Calculations on a surface Cl atom (bonded to Ge, and to Mg of the adsorbate; 0.2 Å below the adsorbate-free surface's top heavy atom) beside reacted MgCp2 (turned into C10H10ClMg (with Cl from the slab, on Cl and Si)) on Si<sub>0.5</sub>Ge<sub>0.5</sub>(100)-(2×1) with the dangling bond of every dimer atom saturated by one Cl (surface concentration Γ = 0.82 nm⁻²) with r2SCAN+rVV10 (remark: one random arrangement of the alloy; other products may be lower) yield a Cl–Ge bond length of 2.24 Å and a chlorine–magnesium bond distance to the adsorbate of 2.58 Å.